Task: estimate the DFT (r2SCAN) result for Sr2AgZn4Sn3 (P-4m2, no. 115).
Answer: mean interband ε″ (800–2500 nm) 19